zinc-blende GaAs (F-43m), O on As's site, charge 0, spin 1/2, about C3v symmetry, nucleus: As with 4 Ga at 2.45 to 2.51 Å, 4.57 Å from the atom with the most spin, mean of 6 alike by DD-PBE0 on HSE06 geometries (remark: this charge is never the stable one) => ⁷⁵As NQCC 31.1 MHz, Voronoi spin population of the atom 0.008 electrons